ωB97M-V/C-PCM//B3LYP-D4 run on Si-O bond breaking by HF(aq) in SiGe modeled as a SiH(GeH3)2-OH cluster, 3 additional explicit H₂O, etchant at 1 mol L⁻¹, associative reaction path (remark: this method missed its lab check) finished: ΔG(separated reactants → reactant complex) at 25 °C = 28.2 kJ/mol, ΔG(separated reactants → TS1) for Si-F formation with 2 H transfers at 25 °C = 60.5 kJ/mol, ΔG of the adduct intermediate with respect to the separate reactants at 25 °C = 61.5 kJ/mol, ΔG_TS2 (Si-O breaking + 2 H transfers, T = 25 °C, relative to the free reactants) = 66.5 kJ/mol, ΔG_PC relative to isolated reactants (T = 25 °C) = 12.4 kJ/mol
PBE0-D3(BJ)/SMD//B3LYP-D4 run on cleavage of the Si–C bond in Si(CH3)(OH)2-CH3, a molecular model of low-k organosilicate glass, by aqueous HF, dissociative mechanism, 3 additional explicit waters, etchant concentration 1 mol/L (remark: this method missed its lab check) finished: ΔG(separated reactants → reactant complex) at 25 °C = 16.2 kJ/mol, Gibbs energy of the first transition state relative to the separated reactants (Si-C breaks and 3 H transfers, 25 °C) = 158.7 kJ/mol, ΔG(intermediate) vs. separated reactants (bond broken, site left vacant, 25 °C) = 114.5 kJ/mol, ΔG_PC relative to isolated reactants (T = 25 °C) = -90.8 kJ/mol
ωB97M-V/C-PCM//B3LYP-D4 run on Sn–N bond cleavage in SnF3-NHSn(OH)3 (a cluster model of an oxidized tin nitride surface) by HF2⁻ in aqueous solution, extra explicit waters: 3, etchant: 1 M, path: new group binds to the metal first (remark: this method missed its lab check; includes the metal's uptake of water; the metal may hold too few waters; forms with a further bridge, which can be much lower, were left out) finished: ΔG(separated reactants → reactant complex) at 25 °C = -182.1 kJ/mol, Gibbs energy of activation for TS1 measured from the separated reactants (Sn-F formation and H transfer, 25 °C) = -147.4 kJ/mol, relative free energy ΔG of IM1 at 25 °C (bond still intact, new ligand other than water at the metal centre, separated reactants taken as zero) = -227.4 kJ/mol, Gibbs energy of the second transition state relative to the separated reactants (Sn-F forms, Sn-O breaks and H transfer, 25 °C) = -162.1 kJ/mol, ΔG(IM2) relative to isolated reactants (bond unbroken, new metal-bound group other than H₂O, T = 25 °C) = -250.0 kJ/mol, Gibbs energy of the third transition state relative to the separated reactants (Sn-O forms, Sn-N breaks and H transfer, 25 °C) = -144.5 kJ/mol
DLPNO-CCSD(T)/CBS//B3LYP-D4 plus ωB97M-V/SMD solvation run on the aqueous cleavage of the Si-Si bond of SiH2(OH)-SiH3 (a cluster model of silicon) by HF2⁻ with NH4⁺, 3 further explicit waters, etchant at 1 mol/L, its parts already together, associative path (remark: this method missed its lab check) finished: ΔG(separated reactants → reactant complex) at 25 °C = 27.9 kJ/mol, Gibbs free energy of the first intermediate (adduct) relative to the separated reactants at 25 °C = 22.3 kJ/mol, ΔG of TS2 vs. separated reactants (Si–F formation, 25 °C) = 71.2 kJ/mol, relative free energy at 25 °C of the adduct formed as the second intermediate, with the sum of the isolated reactants set to zero = 48.0 kJ/mol, ΔG(TS3) vs. separated reactants, Si–Si bond breaking, T = 25 °C = 80.1 kJ/mol, free energy of the third intermediate, with the bond cleaved and a new group attached to the centre, with respect to the isolated reactants at 25 °C = 49.1 kJ/mol